Computed values

Sr$_{3}$Rh$_{8}$B$_{6}$ (No. 69), neutral rhodium vacancy (site 2 of 3), 34-atom cell; DFT-r2SCAN; electronic DOS in a window of about ±0.4 eV centered on the Fermi energy: 0.255 states/eV per atom
Ba$_{2}$In$_{3}$GaO$_{8}$ (No. 166); MACE-MPA-0 (machine-learned potential); formation energy per atom: -2.01 eV atom⁻¹
Ba$_{3}$TaSn$_{2}$O$_{9}$ (No. 123), neutral barium interstitial, 30-atom cell, from the pure elements; DFT-r2SCAN; formation energy: 10.87 eV
CdFeGe2O6 (C2/c); DFT-PBEsol; formation energy per atom: -1.47 eV atom⁻¹
Mg5Rh6Cu (C2/m), Fe substituting for Rh (next to 2 Cu, 6 Mg and 6 Rh), 1 in 12; DFT-r2SCAN; ΔE$_{sub}$: 0.56 eV
YCuIn (No. 157), gold on the copper site (next to 3 In and 6 Y), 1 in 9; DFT-PBEsol; ΔE$_{sub}$: -1.15 eV
NiAu2Zn3 (P4/mmm); HISS; volume per atom: 14.4 A^3/atom
Ti$_{2}$VB$_{2}$ (No. 127), neutral helium interstitial defect, 30-atom cell, from the pure elements; SevenNet-l3i5 (machine-learned potential) (remark: doubtful); formation energy: 2.42 eV
Cu$_{8}$Sn (No. 139), (001) surface, 3.7 Å film; HISS (remark: doubtful: it includes the strain energy of another functional's geometry); surface energy γ: 1.28 J/m²
TiNb2Ni3Cu3Al3 (Imm2); DFT-PBEsol; polycrystalline longitudinal sound velocity: 6.008 km s⁻¹; polycrystalline transverse sound velocity: 2.910 km s⁻¹; Debye temperature from elastic constants: 412.4 K
Ba2SrZn2Ga2 (R-3m), neutral Ba-on-Sr antisite, 28-atom cell, from the pure elements; PET-OMAD-S (machine-learned potential); formation energy: 0.24 eV
BaBe2N2 (I4/mcm), (101) surface, 7.0 Å film; DFT-PBEsol; theoretical electronic band gap: 1.45 eV
Hf$_{3}$Ni$_{4}$Si$_{4}$ (No. 71), yttrium on the hafnium site (6-fold site), 1 in 9; r2SCAN+rVV10; ΔE$_{sub}$: 0.02 eV
MgScIrNi (No. 216), (110) surface, 4.4 Å film; vdW-DF3-opt2 (remark: doubtful: it includes the strain energy of another functional's geometry); surface energy γ: 1.60 J/m²
Cs2NaScH6 (Fm-3m), (110) surface, 6.3 Å film; DFT-r2SCAN; surface energy γ: 0.31 J/m²
Sr2SbAsO6 (C2/m); LAK (remark: doubtful); hole effective mass (harmonic mean over directions): 0.766 m0
Zr$_{4}$TiIn$_{5}$ (No. 123); DFT-r2SCAN; volume per atom: 21.3 A^3/atom
TaIrO4 (C2/m), (100) surface, 17.8 Å film; sX-LDA; E$_{vac}$ − E$_{CBM}$: 5.62 eV
IrBiSb (No. 14); DFT-r2SCAN; formation energy per atom: -0.26 eV atom⁻¹
PdGeS$_{3}$ (No. 12), silicon on the germanium site, 1 in 6; r2SCAN+rVV10; length of lattice vector a: 14.15 Å; unit-cell edge length b: 3.453 Å; lattice constant c: 9.114 Å; ⟨d$_{NN}$⟩ (dopant site, 4-fold coordination): 2.143 Å; per-atom volume change ΔV/V$_{0}$: -0.502 %
K5Li3O4 (P-43m); DFT-PBEsol; conduction-band effective mass: 0.44 m0
Ta2Fe3Ga (P63/mmc), Hg substituting for Ga, 1 in 6; MACE-MPA-0 (machine-learned potential); ΔE$_{sub}$: 2.63 eV
α-NaVO$_{3}$, (001) surface, 11.1 Å film; HISS (remark: doubtful: it includes the strain energy of another functional's geometry); surface energy γ: 0.48 J/m²
rock-salt CdS (No. 225), tin on the sulfur site, 1 in 16; BLYP (remark: doubtful); M$_{tot}$ per cell: 1.927 μ_B; largest on-site spin moment: 0.367 μ_B